Computed values

ZB GaAs, H_i center, charge 0, spin 1/2, about C3v symmetry, nucleus: Ga with 4 As at 2.44 to 2.46 Å, 5.86 Å from the atom with the most spin, mean of 3 alike | DFT-HSE06 (remark: this charge is never the stable one; the isotropic part lacks core polarization) | isotropic hyperfine parameter a(⁶⁹Ga): 91.2 MHz | Ga-69 dipolar hyperfine constant A_dip (A∥ = A_iso + 2A_dip): 2.96 MHz
α-GaN, Ti_Ga center, charge 0, spin 1/2, about Cs symmetry, nucleus: Ga with 4 N at 1.94 to 1.95 Å, 3.2 Å from the atom with the most spin, mean of 2 alike | DD-PBE0 on HSE06 geometries (remark: the isotropic part lacks core polarization) | isotropic hyperfine parameter a(⁶⁹Ga): 57.4 MHz | Ga-69 dipolar hyperfine constant A_dip (A∥ = A_iso + 2A_dip): 2.11 MHz